According to PBE0-D3(BJ) on r2SCAN+rVV10 geometries, the reaction Si-H + H2S → Si-SH + H2 of one molecule with one Si-H bond in a-SiCN:H with 39 at.% H (modeled as Si<sub>36</sub>N<sub>22</sub>C<sub>28</sub>H<sub>54</sub>) (at one 1.5 Å bond picked for a low product, with the attacked Si bonded to 1 H, 1 N and 2 C, and the leaving H to 1 Si) (remark: the glass is a bond-switching model) has a calculated band gap at Γ of the host cell before the molecule is added of 5.49 eV, a calculated E<sub>g</sub>(Γ) of the cell in the reactant complex of 5.45 eV, a calculated E<sub>LUMO</sub> − E<sub>HOMO</sub> at Γ for the TS cell of 4.79 eV and a calculated E<sub>g</sub>(Γ) of the product cell of 5.55 eV.
According to PBE0-D3(BJ)//ωB97X-D3(BJ), the gas-phase dissociation CoCp(C2H4) → Co(C2H4) + Cp (remark: not checked against measurements; a ground state's spin is unsure) has a ΔE<sub>diss</sub>(0 K) of 3.94 eV.
At the rev-vdW-DF2 level, Ta(HBr)(NH2) adsorbed on N-terminated ε-TaN(10-11) shows a net charge of the adsorbed species by Bader analysis of 0.68 e, a ΔΦ<sub>ads</sub> at an area of 1.12 nm² per adsorbate of -0.84 eV and a largest harmonic frequency of the adsorbed species of 3431 cm-1.
According to r2SCAN+rVV10//rev-vdW-DF2, SiHF<sub>3</sub> surface species on a Mo<sub>3</sub>Si(110) slab with silicon termination (remark: the same calculation in rev-vdW-DF2 missed its lab check) has an energy of adsorption (negative = exothermic) of -0.93 eV and a formation energy (gas-phase references: HF, SiH<sub>4</sub>, H<sub>2</sub>) of -5.08 eV.
At the rev-vdW-DF2 + harmonic transition-state theory level, near-surface H out-diffusion in Mo(110) (θ_H = 1.8 atoms/nm², lowest minimum 2.15–4.3 Å deep → lowest subsurface minimum ≤ 2.15 Å deep, tunneling excluded) shows a log₁₀(k/s⁻¹) at 200 °C of 9.6, a log₁₀(k/s⁻¹) at 300 °C of 10.3 and a log₁₀(k/s⁻¹) at 400 °C of 10.7.
According to RPBE//rev-vdW-DF2, SiClF* ⟶ SiCl* + F* at the Si-terminated (011) facet of RhSi (MnP structure type, lattice constants b < a < c) (remark: not checked against measurements) has a ΔE of reaction with adsorbates at infinite separation of -0.19 eV.
At the ωB97M-V//ωB97X-D3(BJ) level, the gas-phase dissociation GaMe(OSiMe3)⁺ → GaMe + OSiMe3⁺ (rearranged) (remark: not checked against measurements) shows a dissociation energy D_0 of 2.67 eV.
According to scalar-relativistic PBE0, an isolated pair of neutral Mo and Tl atoms (lowest electronic state found, head-on collision, by centre-of-mass energy) (remark: not checked against measurements) has a distance of closest approach r<sub>0</sub> at E = 300 eV of 0.987 angstrom, a distance of closest approach r<sub>0</sub> at E = 1000 eV of 0.742 angstrom and a distance of closest approach r<sub>0</sub> at E = 3000 eV of 0.541 angstrom.
At the transition-state theory on ωB97M-V//r2SCAN+rVV10 level, the reaction N-H* + Ru(EtCp)(dmpd) → N-Ru(EtCp)* + Hdmpd (Ru(EtCp)(dmpd) = (2,4-dimethylpentadienyl)(ethylcyclopentadienyl)ruthenium) at a full inhibitor layer of acetic acid (bound by AcOH + NH2* → C2H3O2* + NH3; 4.3 per nm²), less one molecule per cell, on amorphous Si<sub>3</sub>N<sub>4</sub> surface with 4.3 NH<sub>2</sub> nm⁻² and 4.3 NH nm⁻² (lateral cell area 1.16 nm², under 10 Pa of gas) (remark: not checked against measurements; from a constrained structure, not a true saddle; its edge-sharing tetrahedra may be unusually reactive; one patch of a glass that a learned potential made; the slab has a lower form; with estimated vibrations) shows an Arrhenius parameter E<sub>a</sub> for the rate constant from the adsorbed state at 250 °C of 3.12 eV, a lg(k/s⁻¹) for the reaction starting from the adsorbed state, 250 °C of -15.7, a log10 of the reverse rate constant in s⁻¹ at 250 °C of 7.1 and a log10 γ (γ = reaction probability per collision) at 250 °C of -24.6.
At the r2SCAN+rVV10//rev-vdW-DF2 level, SiH/CoSi<sub>2</sub>(111) adlayer system with Si termination (surface cell area 1.12 nm²) (remark: not checked against measurements) shows an adlayer formation energy per adsorbate at 0.9/nm², with gaseous SiH<sub>4</sub> and H<sub>2</sub> as reference states of -1.00 eV, an adlayer formation energy per adsorbate at 2.7/nm², with gaseous SiH<sub>4</sub> and H<sub>2</sub> as reference states of -1.03 eV, an adlayer formation energy per adsorbate at 5.4/nm², with gaseous SiH<sub>4</sub> and H<sub>2</sub> as reference states of -0.84 eV, an adlayer formation energy per adsorbate at 8.1/nm², with gaseous SiH<sub>4</sub> and H<sub>2</sub> as reference states of -0.86 eV, an adlayer formation energy per adsorbate at 9.0/nm², with gaseous SiH<sub>4</sub> and H<sub>2</sub> as reference states of -0.76 eV and an adlayer formation energy per adsorbate at 9.9/nm², with gaseous SiH<sub>4</sub> and H<sub>2</sub> as reference states of -0.66 eV.
According to B2GP-PLYP-D3(BJ)//ωB97X-D3(BJ), the gas-phase ion-pair formation e⁻ + Si(allyl)H3 → SiH3⁻ + allyl⁺ + e⁻ (remark: not checked against measurements) has a thermochemical threshold E<sub>th</sub>(0 K) of 9.76 eV.
At the HSE06-D3//r2SCAN+rVV10 level, HCl on C-type (bixbyite) In<sub>2</sub>O<sub>3</sub>(111) after fluorination to 10.1 F per square nanometre (coverage 0.56 per nm², reacted: split into Cl (on In) and H (on F), 1 Cl-H bond opened) (remark: not checked against measurements; one of several forms of this termination; other products may be lower) shows a ΔE<sub>ads</sub>, reactive, from the gas phase (exothermic < 0) of -1.15 eV.
At the optB88-vdW//r2SCAN+rVV10 level, bis(cyclopentadienyl)ruthenium adsorbed on a full inhibitor layer of butanethiol (bound by BuSH → C4H9S* + ½ H2; 5.7 per nm²), less one molecule per cell, on bare Ru(0001) (1.57 nm² cell) (remark: not checked against measurements) shows a molecular adsorption energy (negative if bound) of -0.67 eV.
At the LAK on r2SCAN geometries level, a Zn atom (bonded to 5 O; to 4 O without the defect; 3.63 Å from the defect) at an O vacancy (charge 0; the missing O was bonded to 1 In and 3 Zn; nearest metals In at 1.5 Å, Zn at 1.5 Å, Zn at 2.4 Å, Zn at 2.9 Å and In at 3.5 Å) in amorphous In-Ga-Zn-O (In:Ga:Zn = 5:1:6) (remark: such values missed their lab check; a learned potential made the glass; it may ionize in a larger cell) shows a ⁶⁷Zn NMR quadrupolar coupling parameter C_Q of 15.8 MHz.
At the HISS level, Cl_O in amorphous In-Ga-Zn-O (In:Ga:Zn = 2:2:1) (mean over sites, Fermi level at the conduction band minimum, against ½Cl<sub>2</sub> and ½O<sub>2</sub>) (remark: a learned potential made the glass; not checked against measurements) shows a ΔE<sub>f</sub> (charge +1) of 2.45 eV.
According to r2SCAN+rVV10, a N3≡Ga• dangling bond near the Si<sub>3</sub>N<sub>4</sub>/GaN polar-face interfaces (0.6 Å into the GaN from interface 1, the Ga face, (0001), of GaN against Si3N4, total charge 0, reaction: Ga• + H2 → Ga-H + H) (remark: one path at one site in one model; a route with other bond changes is lower; the released atom ends up bonded, not free; an end point may not be fully relaxed; not checked against measurements) has a transition-state energy relative to the isolated neutral dangling bond and gas-phase H<sub>2</sub> of 1.27 eV.